First-principles data

Crystal; Symmetry; Case; Theory; Remark; Electron affinity (EA) [eV]
BiSbSeTe₂; R3m; 2D sheet, thickness 1 layer; PBE+D3(BJ); doubtful; 4.1
W3S4Se2; Cm; sheet, 2 layers; HSE06@PBE; doubtful; 3.1
β-NaS; P63/mmc; (11-20) surface, 11.2 Å film; HSE06@PBE; -; 2.5
BiSbS₃; R3m; 2D sheet, 3-layer; HSE06@PBE; doubtful; 5.0